r2SCAN predicts that monoclinic Mn5Au7 [C2/m] has a ⟨dNN⟩ (Mn site, 12-fold coordination) of 2.869 Å. PBEsol predicts that monoclinic FePd4Mn4 [C2/m] (remark: not the ground state) has a ⟨dNN⟩ (Mn site, 12-fold coordination) of 2.717 Å. PBEsol predicts that NiAgMn3 [Cm] has a ⟨dNN⟩ (Mn site, 12-fold coordination) of 2.708 Å. PBEsol predicts that monoclinic Fe2PdMn6 [C2/m] (remark: not the ground state; doubtful) has a ⟨dNN⟩ (Mn site, 12-fold coordination) of 2.486 Å. PBEsol predicts that monoclinic Fe4Pt3Mn [C2/m] has a ⟨dNN⟩ (Mn site, 12-fold coordination) of 2.633 Å. r2SCAN predicts that Mn3Pd4 [C2/m] (remark: not the ground state) has a ⟨dNN⟩ (Mn site, 12-fold coordination) of 2.781 Å. PBEsol gives monoclinic Fe3MnNi8 [C2/m] a ⟨dNN⟩ (Mn site, 12-fold coordination) of 2.488 Å. PBEsol predicts that monoclinic Mn4CoIr7 [C2] (remark: not the ground state; doubtful) has a ⟨dNN⟩ (Mn site, 12-fold coordination) of 2.618 Å. PBEsol predicts that monoclinic Mn2Pd3Ni [C2/m] has a ⟨dNN⟩ (Mn site, 12-fold coordination) of 2.702 Å.